Simulation summary

| Crystal | System | Method | Remark | Quadrupole coupling C_Q of ¹⁷O [MHz] |
|---|---|---|---|---|
| a-InGaZnO₄ obtained at a quenching rate of 3 K ps⁻¹ | O atom (bonded to 1 In, 1 Ga and 1 Zn; 3.81 Å from the defect) at an O vacancy holding one H (charge -1; as H on metal; the missing O was bonded to 2 In and 1 Zn; nearest metals In at 1.8 Å, In at 1.8 Å, Zn at 2.0 Å, Ga at 3.0 Å and Ga at 3.4 Å) | LAK on r²SCAN geometries | such values missed their lab check; a learned potential made the glass; metals trap two of the electrons, and in HSE06 such forms are almost never as stable as charge +1 | 3.43 |